When NiCo2Pd3Si3 (Pm) is calculated with LDA (remark: doubtful: it includes the strain energy of another functional's geometry), the energy of formation is -0.56 eV/atom.

When PtVS2Se2 (P-3m1) (+0.8% isotropic strain within the (0001) plane) is calculated with vdW-DF-cx, the net moment is 0.20 μB/atom.

We ran PBEsol on GaInNSb (R3m) (+2% isotropic strain within the (0001) plane) (remark: doubtful) and found that its mean Fermi velocity is 4.666 10⁵ m/s and its energy relative to the unstrained cell is 6.152 meV/atom.

We ran PBEsol on AlGaIn2Sb4 (P-4m2) and found that its volume is 31.6 Å³/atom.

We ran r2SCAN on Li2FeTe2 (P-4m2) (+0.5% biaxial strain in the (001) plane) (remark: not the ground state) and found that its largest spin moment on one atom is 3.483 μB.

When a two-dimensional crystal of Bi3SbS3Te3 (biaxially strained in plane by -2%) is calculated with PBE, the computed band gap is 0.88 eV.

We ran LDA on CdSiAs2 (P3m1) and found that its density is 5.125 g/cm³, its mean distance to the nearest neighbour is 2.389 Å, its lattice constant a is 4.005 Å, its lattice constant c is 6.773 Å and its mean distance from the Cd site to its 4 nearest neighbours is 2.533 Å. As measured, CdSiAs2 (chalcopyrite, I-42d) has a density of 5.12 g/cm³ (from lattice constants).

When Al7Cu3Co4 (P3m1) is calculated with EAM (force field) (remark: doubtful: it relaxed to a cell whose proportions differ from the given one's by over 8%), the volume is 13.9 Å³/atom.

We ran PBE on SnSi5 (P3m1) and found that its energy of formation is 0.12 eV/atom.

When AlGaInAs3 (P3m1) (strained +1.8% in shear between [0001] and [11-20]) is calculated with SevenNet-0 (machine-learned potential), the energy relative to the unstrained cell is 0.468 meV/atom and the shear stress is 0.332 GPa.

We ran PET-OMAD-S+D3(BJ) (machine-learned potential) on Bi2Mg2Ba (P-3m1) (+3% isotropic strain within the (0001) plane) and found that its energy relative to the unstrained cell is 11.88 meV/atom and its mean in-plane stress, positive in tension is 1.878 GPa.

We ran PET-OMat-S+D3(BJ) (machine-learned potential) on ordered Sn0.5Ge0.5Se2 (I-4) (-0.75% isotropic strain within the (001) plane) (remark: doubtful: it relaxed to a cell whose proportions differ from the given one's by over 8%) and found that its volume is 27.7 Å³/atom.